According to r2SCAN+rVV10, the etch step *Y + *OH + HCl(g) → *Y-Cl + H2O(g) (HCl turning OH into H2O; once the site has reacted with 1 HCl) on bare bixbyite Y2O3(111) (1.94 nm² cell) has a calculated initial thin-slab band gap including surface states of 3.52 eV, a calculated transition-state bandgap of the thin slab with surface states of 3.52 eV and a calculated thin-slab band gap including surface states after the reaction step and removal of any gaseous product of 3.52 eV.

According to r2SCAN+rVV10, the etch step *AlBr2 + HBr(g) → *AlBr2-Br + H (on 1 O) (HBr splitting its H-Br bond; once the site has reacted with 2 HBr) on α-Al2O3 (0001) surface without adsorbates (simulation box with 1.37 nm² in-plane area) (remark: the reference surface relaxed to a lower form; the site starts with other ligands than the equation's) has a calculated initial thin-slab band gap including surface states of 4.38 eV and a calculated band gap of the thin slab with adsorbed products, including surface states of 3.69 eV.

At the r2SCAN+rVV10 level, the etch step HF(g) → F (on 3 Zn) + H (on 1 O), with the surface's O-Zn parted (HF splitting its H-F bond, starting over Zn and O) on fluorinated wurtzite ZnO(10-10) with 11.9 F per nm² (simulation box with 1.34 nm² in-plane area) (remark: the surface is metastable, as it has a lower form) shows a calculated initial thin-slab band gap including surface states of 1.75 eV and a calculated band gap of the thin slab with adsorbed products, including surface states of 1.69 eV.

At the HSE06-D3(BJ)//r2SCAN+rVV10 level, the reaction O-SiH2I* + H2O2 → O-SiHI(OH)* + H2O (oxidant's insertion; following O-H* + SiH2I2 → O-SiH2I* + HI; the grafted Si is bonded to one O of the surface) on α-cristobalite SiO2(101) surface with 4.9 single silanol groups/nm² (simulation box cross-sectional area: 1.63 nm2) shows a calculated band gap of the thin slab before the reaction step (surface states included) of 6.28 eV, a vacuum-referenced highest occupied level of the unreacted slab of -7.59 eV and a slab LUMO energy relative to vacuum before the reaction step of -1.31 eV.

According to HSE06-D3(BJ)//r2SCAN+rVV10, the etch step (*N)3SiF + H(g) → (*N)2SiHF + *N• (H• breaking the Si-N back bond, from the Si side) on amorphous Si3N4 with surface concentrations [F] = 4.3 nm⁻² and [NH] = 4.3 nm⁻² (Si site with starting neighbours F 1.58 Å, N 1.73 Å, N 1.77 Å, N 1.80 Å, the 1.80 Å bond being cleaved, cell area 1.16 nm²) (remark: its edge-sharing tetrahedra may be unusually reactive; one patch of a glass that a learned potential made; one site of one small amorphous model; the surface is metastable, as it has a lower form) has a calculated band gap of the thin slab with adsorbed products, including surface states of 1.92 eV.

At the HSE06-D3(BJ)//r2SCAN+rVV10 level, the reaction SnH2* → SnH* + H* (decomposition of an adsorbed fragment; the group's H moves to a surface Ge atom that is bonded to its site) bridging neighbouring atoms of two dimers in one row (Ge and Ge) on otherwise clean Si(001)-2×1, with its top layer of Ge (2.36 nm² cell) (remark: its k-points omit Γ, so the gap may be too wide; the reference surface relaxed to a lower form) shows a calculated band gap of the thin slab before the reaction step (surface states included) of 1.14 eV, a vacuum-referenced highest occupied level of the unreacted slab of -5.30 eV, a slab LUMO energy relative to vacuum before the reaction step of -4.16 eV, a calculated transition-state bandgap of the thin slab with surface states included of 1.24 eV and a calculated thin-slab band gap including surface states with the products adsorbed of 1.09 eV.

According to r2SCAN+rVV10, the etch step *AlCl + Cl2(g) → *AlCl-Cl + Cl (on 1 Al), where Cl is shared with Al (Cl2 splitting its Cl-Cl bond; once the site has reacted with 1 Cl2) on adsorbate-free AlN(10-10) (simulation box with 0.93 nm² in-plane area) has a calculated initial thin-slab band gap including surface states of 2.71 eV.

At the r2SCAN+rVV10 level, the etch step (*C)3Si• + SF4(g) → (*C)3SiF + SF3(g) (the dangling bond taking F from SF4) on H-terminated 4H-SiC(0001) (one H per surface Si atom) (simulation box with 0.98 nm² in-plane area) (remark: a structure isn't fully relaxed; on the hexagonally stacked one of this polytype's two terraces) shows a calculated thin-slab band gap including surface states after the reaction step and removal of any gaseous product of 2.82 eV.

According to HSE06-D3(BJ)//r2SCAN+rVV10, the etch step (*Ge)SiHF2 → *GeF + SiHF(g) (SiHF leaving) on (111) surface of germanium with every outermost atom terminated by a single hydrogen atom (simulation box with 1.25 nm² in-plane area) (remark: its k-points omit Γ, so the gap may be too wide) has a calculated initial thin-slab band gap including surface states of 1.82 eV, a vacuum-aligned HOMO level of the starting slab of -5.10 eV, a lowest unoccupied level of the slab relative to the vacuum level before reaction of -3.28 eV, a calculated thin-slab band gap including surface states after the reaction step and removal of any gaseous product of 1.81 eV, a vacuum-referenced energy of the slab's highest occupied state after reaction and desorption of any volatile product of -5.17 eV and a lowest unoccupied eigenvalue of the reacted slab, referenced to the vacuum level, with no gas-phase products present of -3.36 eV.

According to r2SCAN+rVV10, the reaction N-H* + Ti(NMe2)4 → N-Ti(NMe2)3* + HNMe2 (first ligand exchange) on NH2- and H-passivated Si(100)-2×1 with one of each per dimer, lined up on opposite sides of the dimer row (simulation box cross-sectional area: 1.18 nm2) (remark: its k-points omit Γ, so the gap may be too wide) has a calculated band gap of the thin slab before the reaction step (surface states included) of 1.52 eV, a calculated transition-state bandgap of the thin slab with surface states included of 1.55 eV and a calculated thin-slab band gap including surface states after the reaction and removal of any gaseous product of 1.53 eV.

According to r2SCAN+rVV10, a neutral Y atom on Al's site in AlN (000-1) surface, H-covered (3/4-monolayer H on the top-layer atoms, 1.00 nm² in-plane cell) (remark: its k-points omit Γ, so the gap may be too wide) has a calculated electronic gap of the thin slab, surface states included, with Y in the second layer of 3.35 eV.

At the HSE06-D3(BJ)//r2SCAN+rVV10 level, the reaction C2H5* + H* → C2H6(g) (recombinative desorption) at two top atoms that face each other across a trough (Ga-C2H5 and P-H) on GaP(110), otherwise clean (simulation box cross-sectional area: 1.25 nm2) (remark: its k-points omit Γ, so the gap may be too wide) shows a calculated band gap of the thin slab before the reaction step (surface states included) of 2.23 eV, a vacuum-referenced highest occupied level of the unreacted slab of -5.80 eV, a slab LUMO energy relative to vacuum before the reaction step of -3.57 eV, a calculated transition-state bandgap of the thin slab with surface states included of 2.25 eV, a calculated thin-slab band gap including surface states after the reaction and removal of any gaseous product of 2.34 eV and a vacuum-referenced highest occupied level of the reacted slab once any volatile product has desorbed of -6.03 eV.

According to HSE06-D3(BJ)//r2SCAN+rVV10, the etch step NF3(g) → F (on 1 C) + NF2 (near the surface, with no covalent bond to it) (NF3 breaking its N-F bond) on bare diamond(100), with symmetric dimers (2×1) (1.01 nm² cell) (remark: a structure isn't fully relaxed; its k-points omit Γ, so the gap may be too wide; r2SCAN+rVV10's magnetism here may be an artefact) has a calculated band gap of the thin slab with adsorbed products, including surface states of 2.57 eV.

According to HSE06-D3(BJ)//r2SCAN+rVV10, the etch step (*N)(*O)2Si(NH2) + HF(g) + NH3(g) → (*O)2SiF(NH2) + *NH + NH3(g) (HF breaking the Si-N back bond, with NH3 as the proton's relay) on amorphous Si2N2O with NH2, OH and NH surface densities of 1.7, 3.4 and 3.4 nm⁻², respectively (Si center, neighbors before reaction O (1.63 Å), O (1.64 Å), N (1.71 Å) and N (1.72 Å), scission of the 1.72 Å bond, 1.18 nm² cell) (remark: one patch of a glass that a learned potential made; one site of one small amorphous model; the surface is metastable, as it has a lower form) has a calculated initial thin-slab band gap including surface states of 5.19 eV, a vacuum-aligned HOMO level of the starting slab of -6.25 eV and a lowest unoccupied level of the slab relative to the vacuum level before reaction of -1.06 eV.